Within r²SCAN with HSE06 band edges, AlIn2N3 (Cmc21, no. 36) is found to have a p-type doping limit above the VBM of 0.25 eV and an n-type doping limit below the CBM of -1.83 eV.
Within r²SCAN with HSE06 band edges, AlO6SbSn (P-31c, no. 163) is found to have a p-type doping limit above the VBM of 2.04 eV and an n-type doping limit below the CBM of -0.37 eV.
B20 GeRu (P213, no. 198) was studied in r²SCAN with HSE06 band edges, where its p-type doping limit above the VBM equals -1.23 eV and its n-type doping limit below the CBM equals 0.01 eV.
spinel MgS4Sc2 was studied in r²SCAN with HSE06 band edges, where its p-type doping limit above the VBM equals 0.39 eV and its n-type doping limit below the CBM equals -0.20 eV.
Cd2HgS2Se (Cmc21, no. 36) was studied in r²SCAN+rVV10 with HSE06 band edges, where its p-type doping limit above the VBM equals 0.08 eV and its n-type doping limit below the CBM equals -0.51 eV.
Within r²SCAN with HSE06 band edges, CaO4W (I41/a, no. 88) (remark: only lower bounds) is found to have a p-type doping limit above the VBM of 1.36 eV and an n-type doping limit below the CBM of 0.56 eV.
AgNa3O2 (Ibam, no. 72) was studied in r²SCAN with HSE06 band edges (remark: only lower bounds), where its p-type doping limit above the VBM equals -1.06 eV and its n-type doping limit below the CBM equals 0.47 eV.
Within r²SCAN+rVV10 with HSE06 band edges, Ba2Bi2Ca (Cmc21, no. 36) is found to have a p-type doping limit above the VBM of 0.59 eV and an n-type doping limit below the CBM of -0.30 eV.
Within r²SCAN+rVV10 with HSE06 band edges, 1T-HfSe2 (P-3m1, no. 164) is found to have a p-type doping limit above the VBM of -0.20 eV and an n-type doping limit below the CBM of -1.10 eV.
Ge3SeS2 (P21/m) was studied in r²SCAN+rVV10 with HSE06 band edges, where its p-type doping limit above the VBM equals -0.48 eV and its n-type doping limit below the CBM equals 0.71 eV.
LiSe2Tb (R-3m, no. 166) was studied in r²SCAN with HSE06 band edges, where its p-type doping limit above the VBM equals 0.51 eV and its n-type doping limit below the CBM equals -0.42 eV.
Within r²SCAN with HSE06 band edges, CaO4Sc2 (Cmcm, no. 63) is found to have a p-type doping limit above the VBM of 1.19 eV and an n-type doping limit below the CBM of -0.84 eV.